Simulation summary

According to B3LYP-D4/C-PCM, aqueous Si–Si bond cleavage in SiH(SiH3)2-SiH3 (a cluster model of silicon) by H2O with the assistance of HF (3 additional explicit water molecules, 1 M etchant, direct pathway without adduct formation) (remark: this method missed its lab check) has a Gibbs energy rise at 25 °C (between the two points that set ωB97M-V's barrier) of 169.0 kJ/mol.